crystal, system, functional, remark, log10 of the Eyring rate constant per bond (s⁻¹) in pure water at 80 °C, log10 of the Eyring rate constant per bond (s⁻¹) in pure water at 160 °C
aqueous Si-C hydrolysis of low-k OSG (cluster model SiF3-CH3), "in neat water with 6 additional explicit waters, associative route", LC-ωPBE-D3(BJ)/SMD//B3LYP-D4, this method missed its lab check; the change with temperature is unreliable, -9.5, -7.1